Simulation summary

According to r²SCAN, Ti8FeZn3 [P4/mmm, tetragonal] has a reflectance (λ = 450 nm) of 54 %, a reflectance (λ = 550 nm) of 56 %, a reflectance (λ = 633 nm) of 61 % and a reflectance (λ = 650 nm) of 61 %. At the r²SCAN level, TlY(SeO4)2 [C2/m, monoclinic] shows a m*_DOS (electrons) of 0.94 m_e, a CB effective density of states at 300 K of 2.3e+19 cm⁻³, an energy difference between the first and second conduction bands of 0.89 eV, an effective mass of a hole (m*h) of 3.2 m_e, a valence-band density-of-states effective mass of 4.4 m_e and an effective density of states in the valence band at 300 K of 2.3e+20 cm⁻³. According to r²SCAN, YPd2In3 [Immm, orthorhombic] has a n(Y 4d) per atom summed over filled states of 1.9, a band center ε_4d − EF of occupied Y states of -2.33 eV, a n(Pd 4d) per atom summed over filled states of 9.3, a band center ε_4d − EF of occupied Pd states of -3.21 eV, a n(In 5s) per atom summed over filled states of 1.1 and a band center ε_5s − EF of occupied In states of -5.65 eV. At the r²SCAN level, BaSc2S4 [Pnma, orthorhombic] shows a ΔE_hull of 0.0 meV/atom, an atomisation energy per atom of 5.44 eV per atom and a calculated density of 3.69 g cm⁻³. According to r2SCAN+U, K3Ba2WO6 [P-1] has a m*_DOS (electrons) of 0.52 m_e, a CB effective density of states at 300 K of 9.5e+18 cm⁻³, a gap to the next-higher conduction band in the same spin channel of 0.80 eV, an opposite-spin CB edge relative to the overall CB minimum of 0.03 eV, an effective mass of a hole (m*h) of 17 m_e and a valence-band density-of-states effective mass of 12 m_e. According to r2SCAN with spin–orbit coupling, C30H40N2O2S4 [P-1, triclinic] has a VB spin splitting of 0.00 meV, a valence-band spin-splitting coefficient α of 0.00 eV Å, a conduction-band spin splitting of 0.00 meV and a conduction-band spin-splitting coefficient α of 0.00 eV Å. According to r²SCAN, Zr5CoRu4 [P4/mmm, tetragonal] has an interband imaginary permittivity ε″ at 0.5 eV of 38, an interband imaginary permittivity ε″ at 0.75 eV of 28, an interband imaginary permittivity ε″ at 1 eV of 28, an interband imaginary permittivity ε″ at 1.25 eV of 27, an interband imaginary permittivity ε″ at 1.5 eV of 24 and an interband imaginary permittivity ε″ at 2 eV of 22. At the r²SCAN level, La2Rh4Sb3 [Cmce, orthorhombic] shows a volume-normalised absorption cross-section of a small spherical particle in water over 400–700 nm of 14 μm²/μm³ and a volume-normalised absorption cross-section of a small spherical particle in water over 700–1350 nm of 5.6 μm²/μm³.